DFT results

Q: What does PET-OMAD-S+D3(BJ) (machine-learned potential) give for the (110) surface of ScAlN2 (P4/mmm) (10.7 Å film)?
A: The E$_{surf}$ is 1.8 J/m².

Task: estimate the DFT-PBE result for the (101) surface of MoNi (P4/mmm) (6.4 Å film) (remark: doubtful: it includes the strain energy of another functional's geometry).
Answer: E$_{surf}$ 2.3 J/m²